DFT results

ordered Mg0.75Zn0.25O [Cmmm, #65] was studied in DFT (r2SCAN), where its maximum first-shell bond length around oxygen equals 2.133 Å.

Within DFT (r2SCAN), K2NbO6Ta [Imm2, #44] (+2% (010) biaxial strain) is found to have a maximum first-shell bond length around oxygen of 2.230 Å and an ε⊥ (normal to the (010) plane) of -0.984 %.

Within DFT (r2SCAN), HfO8TiZr2 [Pm, #6] (+3% (001) biaxial strain) is found to have a maximum first-shell bond length around oxygen of 2.134 Å and an ε⊥ (normal to the (001) plane) of -4.690 %.

GeHfO4 [Cmmm, #65] (+1% (001) biaxial strain) was studied in DFT (r2SCAN), where its maximum first-shell bond length around oxygen equals 2.113 Å and its ε⊥ (normal to the (001) plane) equals -0.616 %.